α-quartz SiO2 (space group P3221), F on O's site next to Hf on Si's site, charge +1, C1 symmetry, atom: the defect's F, with 1 Si as neighbours by r2SCAN meta-GGA (remark: further local modes may be missing) => single-atom (Einstein) wavenumber (stiffest axis, with all other atoms held) 714 cm-1, single-atom (Einstein) wavenumber (middle axis, with all other atoms held) 227 cm-1, single-atom (Einstein) wavenumber (softest axis, with all other atoms held) 218 cm-1
4H-SiC, H interstitial next to a native C interstitial, 4H polytype, charge -1, C1 symmetry, atom: the defect's C, with 1 H, 1 C and 2 Si as neighbours by r2SCAN meta-GGA (remark: further local modes may be missing) => single-atom (Einstein) wavenumber (stiffest axis, with all other atoms held) 1124 cm-1, single-atom (Einstein) wavenumber (middle axis, with all other atoms held) 990 cm-1, single-atom (Einstein) wavenumber (softest axis, with all other atoms held) 663 cm-1